Calculated properties

Crystal; System; Functional; Remark; C_Q(¹⁷O) [MHz]
InGaZnO₄ in a low-density amorphous state at 5.53 g/cm³; "O atom (bonded to 1 Ga and 3 Zn; 3.15 Å from the defect) at an O vacancy (charge 0; the missing O was bonded to 1 In, 1 Ga and 1 Zn; nearest metals Zn at 2.2 Å, In at 2.2 Å, Ga at 2.6 Å, Zn at 3.2 Å and Zn at 3.3 Å)"; LAK on r2SCAN geometries; "such values missed their lab check; a learned potential made the glass; it may ionize in a larger cell"; -2.48